According to r2SCAN on r2SCAN+rVV10 geometries, a surface O atom (bonded to 4 La; 0.8 Å below the adsorbate-free surface's top heavy atom) beside reacted HCOOH (split into CHO2 (on La) and H (on O)) on clean (0001) surface of hexagonal La2O3 (coverage 0.83 per nm²) (remark: other products may be lower; a little less sure, as it converged slowly) has a Bader charge on O in the core-hole state, including the charge of the hole of -0.84 e.
At the r2SCAN+rVV10 level, the reaction As(CH3)3(g) → As(CH3)2* + CH3* (dissociative adsorption; As(CH3)2 goes to the Sb atom and CH3 to the Ga atom) at two bonded surface atoms (bare Ga and bare Sb) on clean GaSb(110) (1.58 nm² cell) shows a transition-state interatomic distance of the As–Sb bond made in the reaction of 3.21 Å, a transition-state interatomic distance of the C–Ga bond made in the reaction of 2.10 Å, a transition-state interatomic distance of the As–C bond broken in the reaction of 2.85 Å and a νi(TS), lower bound of 52 cm^-1.
According to harmonic transition-state theory on optB88-vdW//rev-vdW-DF2, CH3NC(CH3)(O)O* → CH3NC(CH3)O* + O* on Cu(111) (remark: the same calculation in rev-vdW-DF2 missed its lab check on barriers) has a base-10 logarithm of the forward reaction rate constant in s⁻¹ at 200 °C of 11.4, a base-10 logarithm of the forward reaction rate constant in s⁻¹ at 300 °C of 11.7, a base-10 logarithm of the forward reaction rate constant in s⁻¹ at 400 °C of 11.9 and a log10 of the reverse rate coefficient in s⁻¹ per surface site at 300 °C, for unit coverages of the reacting species of 0.0.
According to TASK, a Si vacancy near the interface of Si3N4 on Si(111) (4.6 Å into the Si from interface 1, at a site bonded to 4 Si) (remark: one site in one model; a nearby site is lower; a lower state of another sort isn't counted; not converged with the cell's size; the same calculation in HSE06 missed its lab check) has a defect effective U parameter centered on charge state -1 of 0.48 eV.